Computed values

Q: What does r2SCAN+U give for K2NiTeO6 in R3?
A: The computed band gap is 1.89 eV.

Task: estimate the DFT-r2SCAN result for Ca2Ir3O9 (calcium iridium oxide) in Im-3.
Answer: mean Bader basin volume (Ca) 13.4 Å³, mean Bader basin volume (Ir) 11.5 Å³ and mean Bader basin volume (O) 13.3 Å³

Task: estimate the DFT-r2SCAN result for Pd6Au2Sb (palladium gold antimonide) in C2/m.
Answer: states at the Fermi level per eV per atom of its element (Pd 4d) 0.55, states at the Fermi level per eV per atom of its element (Au 5d) 0.13, states at the Fermi level per eV per atom of its element (Sb 5s) 0.18 and states at the Fermi level per eV per atom of its element (Sb 5p) 0.46

Task: estimate the DFT-r2SCAN result for CuNi2S2Se in Cmc21.
Answer: mean Bader charge (Cu) 0.55 e, mean Bader charge (Ni) 0.66 e, mean Bader charge (Se) -0.48 e and mean Bader charge (S) -0.70 e

Task: estimate the DFT-r2SCAN result for Pd6AuGe (palladium gold germanide) in P4/mmm.
Answer: mean Bader charge (Pd) -0.06 e, mean Bader charge (Au) -0.19 e and mean Bader charge (Ge) 0.52 e

Q: What does DFT-r2SCAN give for ZrPd7Al2 in I4/mmm?
A: The states at the Fermi level per eV per atom of its element (Zr 4d) is 0.48, the states at the Fermi level per eV per atom of its element (Pd 4d) is 0.15 and the states at the Fermi level per eV per atom of its element (Al 3p) is 0.27.

Q: What does DFT-r2SCAN give for the La-Mg-Ag compound La3MgAg4 in P4/mmm?
A: The interband ε2 (3 eV) is 6.8 and the interband ε2 (5 eV) is 4.5.

Task: estimate the DFT-r2SCAN result for the Zr-Au-Zn-Ga compound ZrAuZnGa in Pmmm.
Answer: resistivity times mean free path along worst axis 13.5 ×10⁻¹⁶ Ω m²

Task: estimate the DFT-r2SCAN result for lanthanum dicyanamide in Cmcm.
Answer: electrons per atom (filled shells, N 2p) 3.7 and band centre from the valence band top (filled shells, N 2p) -3.29 eV

Task: estimate the DFT-r2SCAN result for the Sc-Rh-In-Ga compound Sc4RhInGa2 in R-3m.
Answer: mean Bader charge (Sc) 1.46 e, mean Bader charge (Rh) -2.06 e, mean Bader charge (In) -1.23 e and mean Bader charge (Ga) -1.27 e

Task: estimate the r2SCAN+rVV10 result for Bi3SbTe4Y8 in R-3m.
Answer: volume 29.9 Å³/atom

Q: What does r2SCAN+rVV10 shifted to the HSE06 gap give for K3Ca2NpSe6 (potassium calcium neptunium selenide) in C2/m?
A: The computed onset above band gap is 0.37 eV, the onset of direct absorption at 10 per μm is 2.05 eV, the direct absorption at 589 nm is 12 per μm and the efficiency of an ideal solar cell 0.5 μm thick by direct absorption is 21.8 %.

Task: estimate the DFT-r2SCAN result for the La-Ir-Sn compound LaIrSn2 in Cmcm.
Answer: absorption of a small sphere in water (400 to 700 nm) 15 μm²/μm³ and absorption of a small sphere in water (700 to 1350 nm) 5.4 μm²/μm³

Q: What does DFT-r2SCAN give for the Ba-Au-In compound BaAu3In4 in P4/mmm?
A: The states at Fermi level with spin-orbit coupling is 0.39 per eV per atom.

Q: What does DFT-r2SCAN give for TiRuOsSi in F-43m?
A: The volume is 13.4 Å³/atom.

Q: What does r2SCAN+rVV10 give for C18H12Br5Fe2N6S6 in R3?
A: The mean Bader basin volume (Fe) is 10.2 Å³, the mean Bader basin volume (C) is 11.0 Å³, the mean Bader basin volume (N) is 11.4 Å³, the mean Bader basin volume (H) is 5.5 Å³, the mean Bader basin volume (S) is 25.4 Å³ and the mean Bader basin volume (Br) is 41.2 Å³.